{"compound": "monoclinic Ga2Cu2SeS3", "space_group": "No. 5", "method": "HSE06 with spin-orbit coupling where it matters, averaged at 300 K, over all directions", "average effective mass of holes with the HSE06 hybrid functional [mₑ]": 0.70}
{"compound": "hexagonal indium zinc sulfide", "space_group": "No. 164", "method": "HSE06 with spin-orbit coupling where it matters, averaged at 300 K", "average effective mass of holes with the HSE06 hybrid functional [mₑ]": 3.39}
{"compound": "tetragonal ordered CdTe0.5S0.5", "space_group": "No. 115", "system": "carriers: both", "method": "HSE06 with spin-orbit coupling where it matters, averaged at 300 K, over all directions", "average effective mass of holes with the HSE06 hybrid functional [mₑ]": 0.49}
{"compound": "trigonal cadmium perrhenate", "space_group": "No. 164", "method": "HSE06 with spin-orbit coupling where it matters, averaged at 300 K, over all directions", "average effective mass of holes with the HSE06 hybrid functional [mₑ]": 3.76}
{"compound": "tetragonal thallium strontium fluoride Tl2SrF4", "space_group": "No. 139", "method": "HSE06 with spin-orbit coupling where it matters, averaged at 300 K, over all directions", "average effective mass of holes with the HSE06 hybrid functional [mₑ]": 1.71}
{"compound": "monoclinic ordered Ge0.75Si0.25S2", "space_group": "No. 9", "method": "HSE06 with spin-orbit coupling where it matters, averaged at 300 K, over all directions", "average effective mass of holes with the HSE06 hybrid functional [mₑ]": 1.18}
{"compound": "PtS", "space_group": "P42/mmc", "system": "carriers: holes", "method": "HSE06 with spin-orbit coupling where it matters, averaged at 300 K, over all directions", "average effective mass of holes with the HSE06 hybrid functional [mₑ]": 0.57}
{"compound": "rhombohedral WAs2Te2", "space_group": "No. 160", "method": "HSE06 with spin-orbit coupling where it matters, averaged at 300 K, over all directions", "average effective mass of holes with the HSE06 hybrid functional [mₑ]": 0.74}
{"compound": "monoclinic ZrSe2S", "space_group": "No. 11", "system": "carriers: both", "method": "HSE06 with spin-orbit coupling where it matters, averaged at 300 K, over all directions", "average effective mass of holes with the HSE06 hybrid functional [mₑ]": 1.31}
{"compound": "infinite-layer CuSrO2", "space_group": "No. 123", "method": "HSE06 with spin-orbit coupling where it matters, averaged at 300 K", "remark": "without spin-orbit coupling", "average effective mass of holes with the HSE06 hybrid functional [mₑ]": 0.66}
{"compound": "chalcopyrite ZGP", "space_group": "No. 122", "method": "HSE06 with spin-orbit coupling where it matters, averaged at 300 K", "average effective mass of holes with the HSE06 hybrid functional [mₑ]": 0.43, "observed": "hole mass 0.5 m_e (260 to 430 K, transport)"}
{"compound": "cubic strontium lead oxide Sr3PbO4", "space_group": "No. 217", "system": "carriers: holes", "method": "HSE06 with spin-orbit coupling where it matters, averaged at 300 K, over all directions", "average effective mass of holes with the HSE06 hybrid functional [mₑ]": 0.27}
{"compound": "thortveitite (scandium disilicate)", "method": "HSE06 with spin-orbit coupling where it matters, averaged at 300 K", "average effective mass of holes with the HSE06 hybrid functional [mₑ]": 3.51}
{"compound": "orthorhombic lithium mercury telluride Li2HgTe2", "space_group": "No. 43", "system": "carriers: both", "method": "HSE06 with spin-orbit coupling where it matters, averaged at 300 K, over all directions", "average effective mass of holes with the HSE06 hybrid functional [mₑ]": 0.67}
{"compound": "WMoSe4", "space_group": "P-6m2", "system": "carriers: holes", "method": "HSE06 with spin-orbit coupling where it matters, averaged at 300 K", "average effective mass of holes with the HSE06 hybrid functional [mₑ]": 0.54}
{"compound": "cubic calcium chromium oxide CaCr3O4", "space_group": "No. 223", "system": "carriers: holes", "method": "HSE06 with spin-orbit coupling where it matters, averaged at 300 K, over all directions", "remark": "without spin-orbit coupling", "average effective mass of holes with the HSE06 hybrid functional [mₑ]": 6.86}
{"compound": "distorted perovskite calcium hafnium sulfide", "system": "carriers: holes", "method": "HSE06 with spin-orbit coupling where it matters, averaged at 300 K, over all directions", "average effective mass of holes with the HSE06 hybrid functional [mₑ]": 0.47}
{"compound": "GeSiAs2", "space_group": "Cm", "system": "carriers: holes", "method": "HSE06 with spin-orbit coupling where it matters, averaged at 300 K, over all directions", "average effective mass of holes with the HSE06 hybrid functional [mₑ]": 0.50}
{"compound": "orthorhombic Mg7NaK3Rb3H8F13", "space_group": "No. 25", "system": "carriers: holes", "method": "HSE06 with spin-orbit coupling where it matters, averaged at 300 K, over all directions", "average effective mass of holes with the HSE06 hybrid functional [mₑ]": 1.19}
{"compound": "orthorhombic In2Zn4As3I5", "space_group": "No. 38", "method": "HSE06 with spin-orbit coupling where it matters, averaged at 300 K", "average effective mass of holes with the HSE06 hybrid functional [mₑ]": 0.61}
{"compound": "monoclinic ZrTeSe2", "space_group": "No. 6", "method": "HSE06 with spin-orbit coupling where it matters, averaged at 300 K, over all directions", "average effective mass of holes with the HSE06 hybrid functional [mₑ]": 0.54}
{"compound": "LiRhO2", "space_group": "Fd-3m", "method": "HSE06 with spin-orbit coupling where it matters, averaged at 300 K, over all directions", "average effective mass of holes with the HSE06 hybrid functional [mₑ]": 4.87}
{"compound": "rhombohedral germanium monotelluride", "method": "HSE06 with spin-orbit coupling where it matters, averaged at 300 K, over all directions", "average effective mass of holes with the HSE06 hybrid functional [mₑ]": 0.20, "observed": "hole mass 0.3 m_e (2e+20 carriers per cm³, density-of-states)"}
{"compound": "orthorhombic silver lead fluoride AgPbF3", "space_group": "No. 62", "system": "carriers: both", "method": "HSE06 with spin-orbit coupling where it matters, averaged at 300 K", "average effective mass of holes with the HSE06 hybrid functional [mₑ]": 1.04}
{"compound": "tetragonal silver zinc indium sulfide AgZn2InS4", "space_group": "No. 82", "system": "carriers: holes", "method": "HSE06 with spin-orbit coupling where it matters, averaged at 300 K", "average effective mass of holes with the HSE06 hybrid functional [mₑ]": 0.88}
{"compound": "PdSi64", "space_group": "P-43m", "method": "HSE06 with spin-orbit coupling where it matters, averaged at 300 K, over all directions", "average effective mass of holes with the HSE06 hybrid functional [mₑ]": 0.39}
{"compound": "trigonal zinc perrhenate", "space_group": "No. 164", "method": "HSE06 with spin-orbit coupling where it matters, averaged at 300 K, over all directions", "average effective mass of holes with the HSE06 hybrid functional [mₑ]": 3.75}
{"compound": "trigonal thallous fluoride", "space_group": "No. 164", "method": "HSE06 with spin-orbit coupling where it matters, averaged at 300 K, over all directions", "average effective mass of holes with the HSE06 hybrid functional [mₑ]": 2.76}
{"compound": "rhombohedral GaSiAsSe", "space_group": "No. 160", "method": "HSE06 with spin-orbit coupling where it matters, averaged at 300 K, over all directions", "average effective mass of holes with the HSE06 hybrid functional [mₑ]": 0.34}
{"compound": "trigonal lead perrhenate", "space_group": "No. 164", "method": "HSE06 with spin-orbit coupling where it matters, averaged at 300 K, over all directions", "average effective mass of holes with the HSE06 hybrid functional [mₑ]": 2.50}
{"compound": "Y3PN4", "space_group": "R3m", "method": "HSE06 with spin-orbit coupling where it matters, averaged at 300 K, over all directions", "average effective mass of holes with the HSE06 hybrid functional [mₑ]": 2.79}
{"compound": "cubic indium tungsten nitride In2WN4", "space_group": "No. 227", "method": "HSE06 with spin-orbit coupling where it matters, averaged at 300 K, over all directions", "average effective mass of holes with the HSE06 hybrid functional [mₑ]": 0.73}